formula	symmetry	system	method	remark	average electron effective mass [m_e]
Ga2 Mg2 O5	P6_3/mmc	-	HSE	-	0.29
alpha-TeO2	-	+3% biaxial strain in the (001) plane	SCAN+rVV10	-	0.88
SrCaMgH6	P3m1	-	GGA-PBEsol	doubtful	0.45
F6 Pb1 Rb1 Rh1	F-43m	at 6 GPa	OFR2	-	0.91
C34H20F4O2	P-1	at 1.5 GPa	HSE06+D3(BJ)	doubtful	2.56
C6HBr2N3O6	C2	at 1.5 GPa	HSE06+D3	-	4.76
O2 Sr1	C2/c	+1.5% shear strain between [010] and [001]	MS-B86bl	doubtful: the differences between the cells may be largely numerical noise or rounding	1.03
S8 Sn3 Ti1	P3m1	-	DFT-LDA	doubtful	1.00
Br4 C1	I-42m	at 1 GPa	HISS+SOC	-	1.05
Sn1 Sr2 Te3	P-3m1	-	GGA-PBEsol	-	0.21
Cd1 S4 Si1 Tl2	I-42m	on the lattice of Tl2CdGeS4	TM	-	0.42
Co1 H6 K1 Zn1	P312	-	GGA-PBEsol	-	1.27